DD-r2SCAN gives C on O's site next to interstitial H in monoclinic HfO2 (P21/c) (on the O site with 3 Hf neighbours at a mean 2.08 Å, net spin 0 μB at charge +3 and 1 μB at charge +2, in a metastable form at charge +3) (remark: it has rearranged away from the named sites; one charge is never the lowest (negative U)) a ΔQ in the one-dimensional configuration coordinate diagram (+3/+2) of 5.67 amu^½ Å and a maximum atomic displacement between charge states +3 and +2 of 0.77 Å.

r2SCAN predicts that C_N in β-silicon nitride (N site, CN = 3 (Si), d_avg = 1.73 Å, M = 0 μB (q = +1), 1 μB (q = 0)) has a ΔQ in the one-dimensional configuration coordinate diagram (+1/0) of 3.31 amu^½ Å and a maximum atomic displacement between charge states +1 and 0 of 0.60 Å.

HSE06 predicts that V_Ge–Sb_Ge in germanium-I (net magnetization 2 μB (q = -1), 1 μB (q = -2)) (remark: the spin is unsure; depends on the cell's size) has a ΔQ in the one-dimensional configuration coordinate diagram (-1/-2) of 2.06 amu^½ Å and a maximum atomic displacement between charge states -1 and -2 of 0.09 Å.

r2SCAN predicts that C on Si's site next to Zn on Si's site in diamond cubic Si (Fd-3m) (net spin 1 μB at charge -1 and 0 μB at charge -2) has a ΔQ in the one-dimensional configuration coordinate diagram (-1/-2) of 1.21 amu^½ Å and a maximum atomic displacement between charge states -1 and -2 of 0.08 Å.

DD-r2SCAN gives Pd_Ga in wurtzite gallium nitride (net magnetization 2 μB (q = -1), 1 μB (q = -2)) a ΔQ in the one-dimensional configuration coordinate diagram (-1/-2) of 1.59 amu^½ Å and a maximum atomic displacement between charge states -1 and -2 of 0.14 Å.

HISS gives Ni on Ga's site in β-Ga2O3 (C2/m) (on the Ga site with 6 O neighbours at a mean 2.00 Å, net spin 0 μB at charge +1 and 1 μB at charge 0) a ΔQ in the one-dimensional configuration coordinate diagram (+1/0) of 1.94 amu^½ Å and a maximum atomic displacement between charge states +1 and 0 of 0.20 Å.

HISS predicts that vanadium substituting for gallium in zinc blende gallium arsenide (net magnetization 2 μB (q = 0), 3 μB (q = -1)) has a ΔQ in the one-dimensional configuration coordinate diagram (0/-1) of 2.49 amu^½ Å and a maximum atomic displacement between charge states 0 and -1 of 0.18 Å.

HISS predicts that interstitial Rh in 4H-SiC (P63mc) (net spin 2 μB at charge +1 and 1 μB at charge 0, in a metastable form at charge +1) has a ΔQ in the one-dimensional configuration coordinate diagram (+1/0) of 3.79 amu^½ Å and a maximum atomic displacement between charge states +1 and 0 of 0.53 Å.

r2SCAN gives S on O's site next to a vacancy of O in α-quartz SiO2 (P3221) (net spin 1 μB at charge -1 and 0 μB at charge -2, in a metastable form at charge -1) (remark: the same atoms are lower as another defect; it has rearranged away from the named sites) a ΔQ in the one-dimensional configuration coordinate diagram (-1/-2) of 9.95 amu^½ Å and a maximum atomic displacement between charge states -1 and -2 of 0.93 Å.

HSE06 predicts that a single O vacancy in the near-interface region of an amorphous Al₂O₃/(-201)-oriented β-Ga₂O₃ structure (layer: amorphous Al₂O₃, distance from interface 2: 5.4 Å, bonded atoms: 3 Al) (remark: one site in one model; one charge is only metastable; not converged with the cell's size; a lower structure may be missing; this method missed its lab check; includes rebonding) has a ΔQ = (Σ mi ΔR_i²)^½ between charge states +2 and 0 of 15.7 amu^½ Å.

HSE06 gives a near-interface H interstitial at Al₂SiO₅ on GaN(0001) (5.1 Å into the GaN from interface 2, the N face, (000-1), of GaN against Al2SiO5, bonded to 1 Ga + 1 N at charge +1, bonded to 3 Ga at charge -1) (remark: one site in one model; this method missed its lab check; includes rebonding) a ΔQ = (Σ mi ΔR_i²)^½ between charge states +1 and -1 of 7.8 amu^½ Å.

HSE06 gives V_N near the Al₀.₂₅Ga₀.₇₅N/GaN(0001) interface, with the Al₀.₂₅Ga₀.₇₅N pseudomorphic (4.1 Å into the Al0.25Ga0.75N from interface 2, the N face, (000-1), of GaN against Al0.25Ga0.75N, at a site bonded to 1 Al + 3 Ga) (remark: one site in one model; this method missed its lab check) a ΔQ = (Σ mi ΔR_i²)^½ between charge states +3 and +1 of 7.6 amu^½ Å.

HSE06 predicts that V_O–V_O in wurtzite zinc oxide (net magnetization 1 μB (q = +1), 0 μB (q = 0)) (remark: one charge is never the lowest (negative U); the pair isn't bound at some charges) has a ΔQ in the one-dimensional configuration coordinate diagram (+1/0) of 5.23 amu^½ Å and a maximum atomic displacement between charge states +1 and 0 of 0.33 Å.

HSE06 predicts that a vacancy of N in wurtzite AlN (P63mc) (net spin 0 μB at charge +1 and 1 μB at charge 0) has a ΔQ in the one-dimensional configuration coordinate diagram (+1/0) of 1.76 amu^½ Å and a maximum atomic displacement between charge states +1 and 0 of 0.14 Å.

HISS predicts that P on Al's site in α-Al2O3 (R-3c) (net spin 1 μB at charge +1 and 0 μB at charge 0) (remark: one charge is never the lowest (negative U)) has a ΔQ in the one-dimensional configuration coordinate diagram (+1/0) of 1.70 amu^½ Å and a maximum atomic displacement between charge states +1 and 0 of 0.15 Å.

HISS predicts that interstitial H in C (Fd-3m) (net spin 1 μB at charge 0 and 0 μB at charge -1) has a ΔQ in the one-dimensional configuration coordinate diagram (0/-1) of 0.27 amu^½ Å and a maximum atomic displacement between charge states 0 and -1 of 0.04 Å.